Computed values

When a surface As atom (bonded to 2 Ga and In, and to O of the adsorbate; 0.5 Å below the adsorbate-free surface's top heavy atom) beside reacted H2O2 (split into OH (on As) and OH (on Ga)) on pristine In0.5Ga0.5As(110) (θ = 0.69 nm⁻²) is calculated with r2SCAN ΔSCF on r2SCAN+rVV10 geometries (remark: its lab check passed, but had no case like this; the alloy is an ordered stand-in; its calibration, in a metal, may not carry over; other products may be lower), the As 3d5/2 binding energy (referenced to the vacuum level of the adsorbate-free surface, calibrated to one measured line) is 46.71 eV.